Computed values

We ran DD-r2SCANH on a neutral Pd-on-Ca antisite in CaPdO3 in Cmcm (30-atom cell) and found that its theoretical largest eigenvalue gap in the neighborhood of the Fermi level is 1.681 eV, its theoretical HOMO-LUMO energy gap ΔE_HL is 1.681 eV, its net magnetic moment of the simulation cell (spin only) is 2 Bohr magnetons and its maximum site-projected spin moment is 1.245 Bohr magnetons.

When a neutral F interstitial in SnHfGe2O7 in C2 (33-atom cell) is calculated with HSE06, the theoretical largest eigenvalue gap in the neighborhood of the Fermi level is 2.103 eV, the theoretical HOMO-LUMO energy gap ΔE_HL is 1.316 eV, the net magnetic moment of the simulation cell (spin only) is 1 Bohr magnetons and the maximum site-projected spin moment is 0.233 Bohr magnetons.